Simulation summary

1. polar Pca2₁ phase of Hf0.5Zr0.5O2 with 18.8 cat.% Fe and compensating vacancies on 4.69% of O sites, stress-free, one quasi-random Hf13Zr13Fe6O61 cell, single domain, axis 1 the long one and 3 along the polarization as counted from fluorite: DFT-r2SCAN (remark: not checked against measurements; an electronic state is unsure) stiffness tensor element c11 308 GPa, stiffness tensor element c22 354 GPa, stiffness tensor element c33 348 GPa, stiffness tensor element c23 118 GPa, stiffness tensor element c13 98 GPa, stiffness tensor element c12 127 GPa